First-principles data

compound, space group, case, functional, remark, calculated VBM–CBM gap [eV], lab value
PtNiGe2Si2, R-3m, -1.2% uniaxial strain along [0001], LDA, -, 0.00, -
YZn2Al2, I4/mmm, -, HSE06, -, 0.00, -
Hg2Zn3S2Te3, Imm2, -, HSE06, -, 0.70, -
monoclinic Sr2Ca2Pb2P2BiSb, Cm, -, CAM-B3LYP+SOC, doubtful: it relaxed to a cell whose proportions differ from the given one's by over 8%, 2.00, -
tetragonal AlSrSi, P4/nmm, at the lattice parameters of CaAlSi, PBEsol, -, 0.00, "unstrained AlSrSi (phase not stated): band gap = 0 eV (a metal, no gap)"
Na2LaScSeS3, Pm, -1% biaxial strain in the (010) plane, HSE06, -, 2.82, -
tetragonal ordered CdSe0.5Te0.5, P-4m2, -0.75% strain applied along the [001] axis, PBEsol, -, 0.39, -
orthorhombic Al3PtRhRu, Amm2, "under biaxial strain of +3% in the (001) plane, other dimensions fixed", HSE12, -, 0.00, -
trigonal CdMgSSe, P3m1, pressurized to 1 GPa, PBEsol, -, 1.27, -
BiGaO3, Pcca, -2.4% uniaxial strain along [001], DD-r2SCANH, -, 3.76, -
tetragonal KClF, I4/mmm, -, DD-r2SCANH+SOC, -, 6.74, -
PbBrI, R-3m, at 3 GPa, HSE06+D3, -, 2.59, -
tetragonal AuPt, P4/mmm, 3/3 superlattice, r²SCAN, -, 0.00, "Au0.5Pt0.5 (alloy): band gap = 0 eV (metallic, no gap)"
triclinic AlZnCl4, P-1, -, r2SCAN+D3(BJ), -, 3.99, -
In3GaTeSeS2, Pm, -, PBEsol, doubtful: it relaxed to a cell whose proportions differ from the given one's by over 8%, 0.58, -
trigonal PbCdTeO6, P312, -, HSE06, -, 2.28, -
rhombohedral Zn3CdMgS5, R3m, -2% strain applied along the [1-100] axis, r2SCANh, -, 2.84, -
rhombohedral CdO, R3m, -1% strain applied along the [0001] axis, HSE06, -, 1.07, unstrained CdO (Fm-3m): optical gap = 2.5 eV (direct)
AgScIrPt, F-43m, -, HSE06, -, 0.00, -
tetragonal Ti5HfC3N3, P4mm, -, HSE06, -, 0.00, -
cubic RhAuMg2, Fm-3m, -, PBEsol, -, 0.00, -
tetragonal NbLi3O4, I4/mmm, pressurized to 3 GPa, HSE06, -, 2.66, -
MgZnGe2O6, C2/c, -, rMS-RPBEl, -, 2.90, -
tetragonal ZrTiPb2O6, P4mm, -, TPSSh, -, 2.55, -